Computed values

PtNi₂ (Cmcm, orthorhombic), (001) slab, 9.2 Å slab
functional: PBEsol+DMFT
max. long-lived d moment (PM state): 0.696 Bohr magnetons
maximum instantaneous local moment of a d shell: 1.065 Bohr magnetons
mass enhancement m*/m: 2.362

VSn₃S₈ (R-3m, rhombohedral)
functional: PBEsol+DMFT
max. long-lived d moment (PM state): 1.062 Bohr magnetons
maximum instantaneous local moment of a d shell: 1.894 Bohr magnetons

Mn₂Ni₉Sb (P4/mmm, tetragonal)
functional: PBEsol+DMFT
max. long-lived d moment (PM state): 3.404 Bohr magnetons
maximum instantaneous local moment of a d shell: 3.594 Bohr magnetons

Mn₆InGa₃Al₂ (Cm, monoclinic)
functional: PBEsol+DMFT
max. long-lived d moment (PM state): 3.021 Bohr magnetons
maximum instantaneous local moment of a d shell: 3.289 Bohr magnetons

FeIr₃ (Pm-3m, cubic)
functional: PBEsol+DMFT
max. long-lived d moment (PM state): 0.763 Bohr magnetons
maximum instantaneous local moment of a d shell: 2.017 Bohr magnetons

B20 RuGe
functional: PBEsol+DMFT
max. long-lived d moment (PM state): 0.081 Bohr magnetons
maximum instantaneous local moment of a d shell: 1.461 Bohr magnetons

YFeB (P4/nmm)
functional: PBEsol+DMFT
max. long-lived d moment (PM state): 0.454 Bohr magnetons
maximum instantaneous local moment of a d shell: 1.765 Bohr magnetons
mass enhancement m*/m: 1.334

AlNbCN (P3m1, trigonal), B atom occupying a C lattice site (B_C), 1 in every 9 substituted
functional: PBEsol+DMFT
max. long-lived d moment (PM state): 0.123 Bohr magnetons
maximum instantaneous local moment of a d shell: 1.621 Bohr magnetons